Q: What does rev-vdW-DF2 give for the reaction SiH4* → SiH3* + H* on Mo(110) precovered with 10.7 Si per nm² (1.12 nm² cell)?
A: The dTS(Si-H), breaking bond is 1.63 angstrom, the imaginary frequency of the transition state (magnitude, rigid slab) is 209 cm^-1, the total net Bader charge of the adsorbed species in the TS geometry is -0.10 e and the zero-point vibrational energy correction to the forward reaction barrier is -0.06 eV.

Q: What does r2SCAN with HSE06 band edges + a polaron self-interaction correction give for interstitial titanium (Ti_i) in GaInO4Zn (#160) (remark: a lower state may be missing; less sure for a partly filled d or f shell; an unsure finite-size correction; the host's gap may be too narrow; the guest may have taken a host atom's site)?
A: The (+4/+3) thermodynamic transition level above the valence band edge is 2.07 eV and the (+4/+3) thermodynamic transition level below the conduction band edge is 0.96 eV.